HSE06 predicts that Na4Lu4Se5S3 in Cm has a calculated band-gap energy of 2.91 eV.

HSE06 predicts that the SrCa2N2 (11-20) surface in P-3m1 (slab thickness = 7.9 Å) has a calculated band-gap energy of 1.25 eV.

LDA predicts that the (100) surface of In3NSb2 in I-4m2 (8.4 Å film) has a calculated band-gap energy of 0.00 eV.

HSE06 gives V3W3Ge2 in R32 a calculated band-gap energy of 0.00 eV.

HISS gives the BaPdO3 (010) surface in C2/m (slab thickness = 8.4 Å) a calculated band-gap energy of 3.44 eV.

HSE06 predicts that Mg4AgCu in I422 has a calculated band-gap energy of 0.00 eV.

r2SCAN predicts that the (11-20) surface of MgTi3O6 in R-3 (5.2 Å film) has a calculated band-gap energy of 0.40 eV.

LDA gives Ca2SnS2O2 in Pbam a calculated band-gap energy of 0.67 eV.

HSEsol predicts that WMo2Ge6 in Immm has a calculated band-gap energy of 0.00 eV.

r2SCAN predicts that the Ag2PdF4 (010) surface in P21/c (slab thickness = 8.7 Å) has a calculated band-gap energy of 1.56 eV.

HSE06 gives GeSe in P63/mmc a calculated band-gap energy of 0.00 eV. Experiment gives GeSe (orthorhombic distorted rocksalt, Pnma) a band gap of 1.1 eV.

HSE06 gives ZrPd4Al3 in R-3m a calculated band-gap energy of 0.00 eV.

HSEsol predicts that the Pd2Ni3GeSi3 (010) surface in Amm2 (slab thickness = 21.5 Å) has a calculated band-gap energy of 0.00 eV.

HSE06 predicts that the MoIr3Al2 (110) surface in P4/mmm (slab thickness = 8.1 Å) has a calculated band-gap energy of 0.00 eV.

HSE06 predicts that the YSeO3F (010) surface in P21/m (slab thickness = 7.0 Å) has a calculated band-gap energy of 5.76 eV.

GW (G₀W₀@r²SCAN) gives Al2Se3 in Imm2 a calculated band-gap energy of 2.74 eV. Experimentally, Al2Se3 (wurtzite, P63mc) has a band gap of 3.1 eV (298 K).

HSE06 gives AlN in Fm-3m a calculated band-gap energy of 6.09 eV. When AlN (phase not stated) is measured, the band gap is 6.2 eV (extrapolated to 0 K, Varshni fit).

revM06 gives K2Sb2STe3 in P1 a calculated band-gap energy of 3.03 eV.

HSE06 gives the Hf2WTiO8 (010) surface in Immm (slab thickness = 10.0 Å) a calculated band-gap energy of 0.00 eV.

SCAN+rVV10 predicts that the ZrAu (101) surface in P4/mmm (slab thickness = 9.8 Å) has a calculated band-gap energy of 0.00 eV.

HSE06 gives Sr2InReO6 in P21/c a calculated band-gap energy of 1.35 eV.

HSE06 predicts that the Zr2Co2Sn (101) surface in P4/mbm (slab thickness = 11.9 Å) has a calculated band-gap energy of 0.00 eV.

HSE06 predicts that the Na2ZrSe3 (010) surface in C2/m (slab thickness = 17.9 Å) has a calculated band-gap energy of 1.86 eV.

vdW-DF3-opt2 predicts that ZnSiO3 in Pnc2 has a calculated band-gap energy of 2.86 eV.

r2SCAN predicts that the MgIr2Zn6 (11-20) surface in R-3m (slab thickness = 7.3 Å) has a calculated band-gap energy of 0.00 eV.

HSE06 gives CuAg3Zn2Si2S8 in P1 a calculated band-gap energy of 2.54 eV.

r2SCAN gives the (110) surface of CuZnBi in F-43m (6.6 Å film) a calculated band-gap energy of 0.00 eV.

HSE06 gives a (10-10) surface slab of Ni6Zn2Ge (around 12 Å in thickness, indices relative to the ordered structure's axes, outermost Ni exchanged for Au) a calculated band-gap energy of 0.00 eV.

HSE06 gives SrSnSeS in Cm a calculated band-gap energy of 0.72 eV.

HSE06 gives the (110) surface of Rb2NaRuF6 in Fm-3m (12.0 Å film) a calculated band-gap energy of 2.13 eV.

HSE06 predicts that the ordered Sn0.5Ge0.25Si0.25 (110) surface in I-42d (film thickness: 8.6 Å, termination: H) has a calculated band-gap energy of 1.55 eV.

HSE06 predicts that the Mg3Y3PtPd2 (10-10) surface in P-62m (slab thickness = 19.0 Å) has a calculated band-gap energy of 0.00 eV.